Calculated properties

According to WC, Pb2SiGe2 (Cm, No. 8) has an electronic DOS in a window of about ±0.2 eV centered on the Fermi energy of 0.145 states/eV per atom.
According to HSE06+D3, In7GaTe3Se5 (P3m1, No. 156) (at 4.5 GPa) has a calculated smallest direct gap of 0.870 eV.
At the HSE06+D3 level, C2HgN2Se2 (C2/m, No. 12) (at 1 GPa) shows a cell volume per atom of 21.1 A^3/atom.
At the mBEEF level, GaCuS2 (R-3m, No. 166) shows a calculated electronic band gap of 1.11 eV. When GaCuS2 (I-42d) is measured, the band gap is 2.43 eV.
At the r2SCAN meta-GGA level, ilmenite ZnSnO3 (+0.5% uniaxial deformation along [0001]) shows an average lateral strain of -0.112 %.
According to r2SCAN meta-GGA, BaGe3Te4 (Pm, No. 6) (-0.75% (100) biaxial strain) has a cell volume per atom of 32.5 A^3/atom.
According to vdW-DF3-opt2, MgS (P3m1, No. 156) has a calculated smallest direct gap of 3.342 eV.
At the rev-vdW-DF2 level, Sb10Te3 (R-3m, No. 166) shows a formation energy from the elements of -0.05 eV/atom.